a mean-field microkinetic model on optB88-vdW//rev-vdW-DF2 (worse than guessing on published processes) run on thermal ALD of tungsten films on W(110) from WO₂Cl₂, with N₂H₄ as the second reactant, doses: 10 Pa for 2 s then 100 Pa for 10 s, with 5 s purges (remark: this model missed its lab check; saturation is unsure, as dense layers rebuild the surface; no growth of W, with solid W2N favoured; that may be false, as this functional puts deposition too far uphill) finished: net W growth per cycle (100 °C) = 0.00 atoms/nm², net W growth per cycle (200 °C) = 0.00 atoms/nm², net W growth per cycle (300 °C) = 0.00 atoms/nm²